Calculated properties

Formula; Symmetry; System; Functional; Remark; Result
cubic BAs; F-43m; As on B's site, charge 0, atom: As with 3 B at 2.05 Å and 1 As at 2.40 Å, bonded to the defect's own As; r²SCAN ΔSCF; such values missed their lab check; As 3d BE shift due to initial-state effects, relative to the perfect lattice 0.40 eV
wurtzite GaN; P6_3mc; complex formed by a P-for-N substitution and an As-for-N substitution (P_N–As_N), charge +2, atom: As with 4 Ga at 2.31 to 2.52 Å and 1 P at 2.46 Å, part of the defect; r²SCAN ΔSCF; such values missed their lab check; As 3d initial-state CLS vs. As_Ga (q = +2) -2.85 eV